DFT results

| Crystal | System | Functional | Remark | abs(E_vac(top face) − E_vac(bottom face)) [eV] | Ionisation energy minus that of the adsorbate-free film (taken from the bulk valence band edge, mean of both sides) [eV] |
|---|---|---|---|---|---|
| free-standing (101) slab of tetragonal (P42/nmc) ZrO2 with 8 cation layers | indexed on a 3.6 × 3.6 × 5.2 Å cell, with 4 × (O replaced by 2 F) on each face per 45 Å² cell | r2SCAN+rVV10 | not checked against measurements; it may have no barrier to the lower form; only metastable | 0.85 | 1.18 |